We ran DFT-r2SCAN on Cu$_{3}$Ag$_{4}$F$_{10}$ (I4/mmm) and found that its shear modulus is 13.7 GPa, its Young's modulus is 39.1 GPa, its Poisson ratio is 0.43, its density is 6.21 g/cm³, its hydrostatic bulk modulus is 88.7 GPa and its universal anisotropy index is 2.1. When Hf$_{3}$O$_{3}$N$_{2}$ (Cmc2$_{1}$) is calculated with DFT-r2SCAN, the shear modulus is 79.7 GPa, the Young's modulus is 210 GPa, the Poisson ratio is 0.32, the density is 9.07 g/cm³, the hydrostatic bulk modulus is 192 GPa and the universal anisotropy index is 0.74. When CuNb2CS2 (P3m1) is calculated with DFT-r2SCAN, the shear modulus is 76.8 GPa, the Young's modulus is 199 GPa, the Poisson ratio is 0.30, the density is 6.13 g/cm³, the hydrostatic bulk modulus is 163 GPa and the universal anisotropy index is 0.12. When Al$_{3}$Ni$_{12}$Si (P4/mmm) is calculated with DFT-r2SCAN, the shear modulus is 104 GPa, the Young's modulus is 269 GPa, the Poisson ratio is 0.29, the density is 7.80 g/cm³, the hydrostatic bulk modulus is 211 GPa and the universal anisotropy index is 1.1. We ran DFT-r2SCAN on Zn$_{2}$YCa$_{2}$ (P4/mbm) and found that its shear modulus is 20.9 GPa, its Young's modulus is 53.0 GPa, its Poisson ratio is 0.27, its density is 3.64 g/cm³, its hydrostatic bulk modulus is 37.9 GPa and its universal anisotropy index is 0.51. When Mn5Ru (Cmmm) is calculated with DFT-r2SCAN, the shear modulus is 50.3 GPa, the Young's modulus is 130 GPa, the Poisson ratio is 0.29, the density is 7.34 g/cm³, the hydrostatic bulk modulus is 105 GPa and the universal anisotropy index is 7.9. We ran DFT-r2SCAN on CaLaSi2 (Pmc21) and found that its shear modulus is 43.9 GPa, its Young's modulus is 107 GPa, its Poisson ratio is 0.22, its density is 3.94 g/cm³, its hydrostatic bulk modulus is 64.4 GPa and its universal anisotropy index is 0.13. We ran r²SCAN+rVV10 on TaPdF$_{6}$ (C2/m) and found that its shear modulus is 12.3 GPa, its Young's modulus is 32.1 GPa, its Poisson ratio is 0.31, its density is 5.74 g/cm³, its hydrostatic bulk modulus is 21.8 GPa and its universal anisotropy index is 5.1. We ran DFT-r2SCAN on CaSrSi (P4/nmm) and found that its shear modulus is 20.9 GPa, its Young's modulus is 52.1 GPa, its Poisson ratio is 0.25, its density is 2.75 g/cm³, its hydrostatic bulk modulus is 34.3 GPa and its universal anisotropy index is 0.41. We ran DFT-r2SCAN on Pt$_{4}$PdRh$_{4}$ (I4/mmm) and found that its shear modulus is 101 GPa, its Young's modulus is 264 GPa, its Poisson ratio is 0.31, its density is 16.3 g/cm³, its hydrostatic bulk modulus is 232 GPa and its universal anisotropy index is 0.53. We ran DFT-r2SCAN on In$_{2}$Au$_{2}$Sr (Pnma) and found that its shear modulus is 20.5 GPa, its Young's modulus is 55.6 GPa, its Poisson ratio is 0.36, its density is 9.52 g/cm³, its hydrostatic bulk modulus is 64.4 GPa and its universal anisotropy index is 0.29. We ran DFT-r2SCAN on RhMoTa$_{4}$ (P4/mmm) and found that its shear modulus is 77.9 GPa, its Young's modulus is 210 GPa, its Poisson ratio is 0.35, its density is 15.2 g/cm³, its hydrostatic bulk modulus is 235 GPa and its universal anisotropy index is 0.15.